Simulation summary

- gaseous RuF(CO)3, name: tricarbonylfluororuthenium: ωB97M-V//ωB97X-D3(BJ) positive-ion energy change on relaxing from the neutral's geometry -1.15 eV, E(anion, optimized) − E(anion, neutral geometry) -0.25 eV
- amorphous HfO2 with 6.7 OH per nm², full inhibitor layer of phenylphosphonic acid (bound by PhPO3H2 + OH* → PC6H5O3* + H* + H2O), 1.19 nm² cell, 3.3 molecules per nm²: r²SCAN+rVV10 (remark: one patch of a glass that a learned potential made; the first product reacted further) diameter of the largest hole left once the weakest-bound molecule is removed 2.7 Å
- dried amorphous SiO2, with strained, exposed Si and 1.4 free OH per nm², O atom (bonded to H and O; donating an H bond to O) of intact adsorbed H2O2, coverage 0.69 per nm²: HSE06 ΔSCF on r²SCAN+rVV10 geometries (remark: its lab check passed, but had no case like this; one small patch, and a learned potential made the glass; the surface is metastable, as it has a lower form; less sure, as electrons probably drifted into a level that the hole pulls down) O 1s XPS peak position on a binding-energy scale zeroed at the adsorbate-free surface's vacuum level and calibrated with one measured line 540.41 eV, O 1s core-level shift with respect to the substrate line 2.25 eV
- amorphous InGaZnO4 of low density (5.24 g/cm³), In atom (neighbours O at 2.02, 2.05, 2.06 and 2.14 Å; nearest metal Zn at 3.15 Å; 2.72 Å from the defect) at interstitial H (charge 0; as H on metal; nearest metals Zn at 1.8 Å, In at 2.4 Å, Zn at 2.6 Å, In at 2.7 Å and Zn at 2.8 Å): r2SCAN (remark: a learned potential made the glass; the structure isn't a minimum in HSE06; this form is never the stable one in HSE06) integrated s spin density within the atom's PAW sphere -0.003 electrons, p component of the local spin magnetization in the PAW sphere -0.004 electrons, d-orbital spin population in the atom's PAW sphere 0.000 electrons
- clean ruthenium (0001) surface, H2 adsorbed on a full inhibitor layer of methanesulfonic acid (bound by MeSO3H → CH3SO3* + ½ H2; 5.7 per nm²), lateral cell area: 1.57 nm²: r²SCAN+rVV10 (remark: this method missed its lab check on layers' densities and losses; the reference surface relaxed to a lower form) molecular adsorption energy (negative if bound) -0.77 eV
- N adsorbed on clean Cu(100), coverage 15.8 nm⁻², reaction NH3(g) → N(surface) + 3/2 H2(g), lateral cell area of 1.01 nm²: rev-vdW-DF2//r²SCAN+rVV10 (remark: r2SCAN+rVV10 missed its lab check; a rebuilt layer, which a real surface needn't reach) integral reaction energy at this coverage, averaged from zero coverage 1.70 eV
- clean Si(001)-(2×1) surface, band of the rock of SiH3 bonded to Ge (2 modes per cell) at the reacting site after the step SiH4(g) → SiH3* + H* (at neighbouring atoms of two dimers in one row (bare Ge and bare Ge)), lateral cell size 2.4 nm²: PBEsol (remark: not checked against measurements; the product may have lower forms) infrared intensity I⊥ (per cell, field perpendicular to the surface plane) 0.3 km/mol
- CpH adsorbed on Si-terminated hexagonal MoSi2(10-11): optB88-vdW//rev-vdW-DF2 (remark: the same calculation in rev-vdW-DF2 missed its lab check on binding energies) ΔG of adsorption at 200 °C and a pressure of 10 Pa, harmonic adsorbate model 0.05 eV, ΔG of adsorption at 300 °C and a pressure of 10 Pa, harmonic adsorbate model 0.32 eV, ΔG of adsorption at 400 °C and a pressure of 10 Pa, harmonic adsorbate model 0.59 eV
- a-InGaZnO (In:Ga:Zn = 1:2:1), O atom (bonded to 1 Ga and 2 Zn; 3.29 Å from the defect) at an O vacancy holding one H (charge +1; as H on metal; the missing O was bonded to 1 In, 2 Ga and 1 Zn; nearest metals Zn at 1.9 Å, In at 2.0 Å, Ga at 2.4 Å, Ga at 2.9 Å and Ga at 3.2 Å): HSE06 on r²SCAN geometries (remark: such values missed their lab check; a learned potential made the glass; includes a lasting rearrangement of the glass) C_Q(¹⁷O) 4.56 MHz
- a free-standing (112) film of 6 cation layers cut from anatase (I41/amd) TiO2, with 1 × (3 O replaced by 2 N) on each face per 29 Å² cell: r²SCAN+rVV10 (remark: not checked against measurements) mean Bader charge of the cations in cation layer 1, counted inward from the surface and averaged over the two faces 2.10 e, mean Bader charge of the cations in cation layer 2, counted inward from the surface and averaged over the two faces 2.26 e, mean Bader charge of the cations in cation layer 3, counted inward from the surface and averaged over the two faces 2.35 e
- InAl7N8 (indium aluminum nitride) (Cm), gadolinium substitutional on aluminum, ordered-alloy cell, site 2a, N coordination number 4, mean interatomic distance to these N atoms 1.91 Å: r2SCAN Bader charge on Gd for defect charge state q = 0 1.87 e